CrB-type YSi (Cmcm) | HSE06 | density of states within about 0.2 eV of the Fermi energy 0.402 states/eV per atom | Fermi velocity averaged over the Fermi surface 5.537 10⁵ m/s
intermetallic BaPdSn (No. 194), at the lattice parameters of BaCuSn | r2SCAN | density of states within about 0.2 eV of the Fermi energy 0.946 states/eV per atom
copper tantalum germanide (CuTaGe) (No. 139) | PBEsol+SOC | density of states within about 0.2 eV of the Fermi energy 0.243 states/eV per atom
Al2ScZn (F-43m), on the lattice of Mg2ScZn | MS2 (remark: doubtful) | density of states within about 0.2 eV of the Fermi energy 0.722 states/eV per atom | Fermi velocity averaged over the Fermi surface 6.176 10⁵ m/s
YZrSn (P4/nmm) | r2SCAN | density of states within about 0.2 eV of the Fermi energy 0.657 states/eV per atom
CoNi3Pd2 (P3m1) | LDA | density of states within about 0.2 eV of the Fermi energy 1.502 states/eV per atom | electron spin polarization in an energy window around E_F -63.13 % | largest single-site spin moment (m_max) 1.706 Bohr magnetons
GeSn9 (No. 160), biaxially strained by +3% in the (0001) plane | optB88-vdW | density of states within about 0.2 eV of the Fermi energy 0.126 states/eV per atom
intermetallic SrIn2 (No. 129) | r²SCAN+D3(BJ) | density of states within about 0.2 eV of the Fermi energy 0.229 states/eV per atom
lithium nickel phosphide (LiNiP) (No. 129) | r2SCAN | density of states within about 0.2 eV of the Fermi energy 0.649 states/eV per atom | intraband plasma frequency ω_p (isotropic average) 5.282 eV | basal-plane Drude plasma energy ħω_p 5.831 eV | c-axis unscreened plasma energy 3.962 eV | bulk resistivity × MFP, directional mean 8.505 10⁻¹⁶ Ω m² | bulk resistivity × MFP, basal plane 7.059 10⁻¹⁶ Ω m²
platinum nickel selenide (PtNiSe4) (No. 10), at the lattice parameters of PtNiS4 | OFR2 | density of states within about 0.2 eV of the Fermi energy 0.467 states/eV per atom
intermetallic Cu2IrHg (No. 123), at the lattice parameters of Cu2IrZn | AM05 | density of states within about 0.2 eV of the Fermi energy 0.493 states/eV per atom | Fermi velocity averaged over the Fermi surface 5.074 10⁵ m/s
intermetallic VW3 (No. 225) | PBEsol | density of states within about 0.2 eV of the Fermi energy 0.416 states/eV per atom | Fermi velocity averaged over the Fermi surface 7.118 10⁵ m/s | intraband plasma frequency ω_p (isotropic average) 7.135 eV | bulk resistivity × MFP, directional mean 8.530 10⁻¹⁶ Ω m²
strontium iridium zinc carbide (Sr2IrZnC) (No. 123), at the lattice parameters of Sr2IrAuC | r2SCAN | density of states within about 0.2 eV of the Fermi energy 0.462 states/eV per atom | intraband plasma frequency ω_p (isotropic average) 4.479 eV | basal-plane Drude plasma energy ħω_p 3.357 eV | c-axis unscreened plasma energy 6.135 eV | bulk resistivity × MFP, directional mean 16.13 10⁻¹⁶ Ω m² | bulk resistivity × MFP, basal plane 24.55 10⁻¹⁶ Ω m²
intermetallic PtCu3 (No. 65) | LDA | density of states within about 0.2 eV of the Fermi energy 0.339 states/eV per atom | Fermi velocity averaged over the Fermi surface 6.828 10⁵ m/s
intermetallic AlYPd2 (No. 123) | PBEsol (remark: doubtful) | density of states within about 0.2 eV of the Fermi energy 0.507 states/eV per atom | Fermi velocity averaged over the Fermi surface 5.332 10⁵ m/s
lanthanum indium nitride (LaInN) (No. 129) | LDA (remark: doubtful) | density of states within about 0.2 eV of the Fermi energy 0.746 states/eV per atom
intermetallic Au2Zn (No. 36) | PBEsol | density of states within about 0.2 eV of the Fermi energy 0.279 states/eV per atom | intraband plasma frequency ω_p (isotropic average) 7.006 eV | bulk resistivity × MFP, directional mean 11.43 10⁻¹⁶ Ω m²
Zn3Al (Imm2) | LDA | density of states within about 0.2 eV of the Fermi energy 0.333 states/eV per atom | Fermi velocity averaged over the Fermi surface 11.13 10⁵ m/s
CNRuTi (No. 38) | PBEsol | density of states within about 0.2 eV of the Fermi energy 0.636 states/eV per atom
intermetallic TiVGaAl (No. 47) | PBEsol | density of states within about 0.2 eV of the Fermi energy 0.681 states/eV per atom | Fermi velocity averaged over the Fermi surface 3.999 10⁵ m/s | Hill shear modulus 68.12 GPa | VRH Young's modulus 176.1 GPa | Poisson's ratio (Voigt–Reuss–Hill average) 0.292 | longitudinal sound velocity v_l (polycrystalline) 6.434 km/s
Ni2Ge (dinickel germanide) (No. 194) | vdW-DF3-opt1 | density of states within about 0.2 eV of the Fermi energy 0.607 states/eV per atom
CaRuAs (P-6m2) | MS2 | density of states within about 0.2 eV of the Fermi energy 0.875 states/eV per atom
Au2AgIn2Sn (P-4m2) | rMS-RPBEl | density of states within about 0.2 eV of the Fermi energy 0.344 states/eV per atom
zirconium titanium gold nitride (Zr2TiAuN) (No. 123), at the lattice parameters of Zr2VAuN | r2SCAN | density of states within about 0.2 eV of the Fermi energy 0.523 states/eV per atom | electron spin polarization in an energy window around E_F 8.28 % | largest single-site spin moment (m_max) 0.515 Bohr magnetons
intermetallic TiNbRu3Ga (No. 38) | PBEsol | density of states within about 0.2 eV of the Fermi energy 0.203 states/eV per atom
cobalt zirconium tantalum silicide (Co4ZrTaSi4) (No. 65), biaxially strained by -0.8% in the (001) plane | MS-B86bl | density of states within about 0.2 eV of the Fermi energy 0.396 states/eV per atom | elastic strain energy 2.509 meV/atom | avg. in-plane stress (+ = tension) -3.833 GPa
zirconium vanadium boride (ZrVB4) (No. 71), at the lattice parameters of TaVB4 | LDA | density of states within about 0.2 eV of the Fermi energy 0.319 states/eV per atom
intermetallic Zr3CoNi2Ga3 (No. 189) | BEEF-vdW | density of states within about 0.2 eV of the Fermi energy 0.683 states/eV per atom
strontium copper silicide (SrCuSi) (No. 194) | BEEF-vdW | density of states within about 0.2 eV of the Fermi energy 0.747 states/eV per atom
yttrium silicide (Y2Si3) (No. 44) | r²SCAN-L | density of states within about 0.2 eV of the Fermi energy 0.312 states/eV per atom
MgAs2 (P21/m) | r2SCAN | density of states within about 0.2 eV of the Fermi energy 0.155 states/eV per atom
intermetallic CoMo (No. 221) | HLE17 (remark: not the ground state) | density of states within about 0.2 eV of the Fermi energy 0.801 states/eV per atom | electron spin polarization in an energy window around E_F 24.60 % | largest single-site spin moment (m_max) 1.659 Bohr magnetons